Computed values

Within vdW-DF3-opt2, FeB-type lanthanum monosilicide is found to have a total magnetic moment per atom of 0.00 μ_B/atom.
Ni2NbAl in Fm-3m was studied in DFT-PBE, where its total magnetic moment per atom equals 0.00 μ_B/atom.